First-principles data

Crystal	Space group	Method	Result
Cu₃Ge₄La₂Sn	No. 115	r²SCAN	D(EF) with spin-orbit interaction 0.25 per eV per atom
Cu2NiF6	C2/m	HSE	computed direct gap Eg^dir 4.22 eV
FeTi₄	No. 139	r²SCAN	mean atoms-in-molecules (AIM) basin volume for Ti 14.8 Å3; mean atoms-in-molecules (AIM) basin volume for Fe 17.9 Å3
ordered Rb₂Se₀.₅S₀.₅	No. 166	r²SCAN+rVV10	DOS effective mass md* of the conduction band 0.34 m0; effective density of states in the conduction band at 300 K 5e+18 cm⁻³; splitting between the lowest and second-lowest conduction bands 1.77 eV; mh 6.4 m0; valence-band density-of-states effective mass 15 m0; effective valence band density of states (300 K) 1.4e+21 cm⁻³
Bi₅La₃Ti	No. 193	r²SCAN+rVV10	La 5d partial density of states at the Fermi level per eV per La atom 0.22; La 4f partial density of states at the Fermi level per eV per La atom 0.076; Ti 3d partial density of states at the Fermi level per eV per Ti atom 0.60; Bi 6s partial density of states at the Fermi level per eV per Bi atom 0.009; Bi 6p partial density of states at the Fermi level per eV per Bi atom 0.27
AgAuSn₃	No. 15	r²SCAN	plasma frequency 3.92 eV; √⟨v_F²⟩ 6.54 ×10⁵ m/s; ρλ 22.4 ×10⁻¹⁶ Ω m²; lowest free-carrier plasma energy 3.60 eV; highest plasma frequency ωp in any direction 4.44 eV; product of resistivity and electron mean free path along the most favourable axis 18.4 ×10⁻¹⁶ Ω m²
Al₈CaNi₄	No. 139	r²SCAN	modulus of elasticity in shear 89.7 GPa; tensile modulus 217 GPa; Poisson ratio (ν) 0.21; ρ 4.41 g cm⁻³; bulk modulus 126 GPa; AU 0.15
IrRu₂V₅	No. 139	r²SCAN	m(Ru) -0.20 μ_B; m(Ir) -0.08 μ_B